Calculations on RhSb₃Se₄S₄ in C2/m, No. 12 with LAK (remark: doubtful: it includes the strain energy of another functional's geometry) yield an energy of mixing from RhSb3S8 and RhSb3Se8 in the R-3m structure of 5.067 meV/atom.